[DFT (r2SCAN)] PrSiP3(110) slab in Pna21, no. 33, top layer Pr, then P, Pr, SiP, SiP2, P, Si, 4 P, P and PrP2, from the bulk band edges (remark: 4f levels left out): CBM depth below vacuum = 3.91 eV